Computed values

| Formula | System | Method | Remark | Result |
|---|---|---|---|---|
| amorphous InZnO_x (In/Zn = 2/1) | O atom (bonded to 2 In and 2 Zn; 3.16 Å from the defect) at an O vacancy holding one H (charge +1; as H on metal; the missing O was bonded to 3 In and 1 Zn; nearest metals Zn at 2.0 Å, In at 2.1 Å, In at 2.2 Å, In at 2.8 Å and In at 3.5 Å) | LAK on r2SCAN geometries | such values missed their lab check; a learned potential made the glass; the sign means little, as η is near 1 | C_Q (e²qQ/h) of ¹⁷O -1.60 MHz |
| SiH₂Cl₂* → SiH₂Cl* + Cl* elementary reaction on Si-terminated IrSi ((011) facet, axes b < a < c) with an F precoverage of 5.1 per nm² | 1.57 nm² cell | RPBE//rev-vdW-DF2 | it may split as it lands; only an estimate, as no saddle converged; the reactant is unbound in this method, so this means little | Ea from the adsorbed reactant 1.05 eV |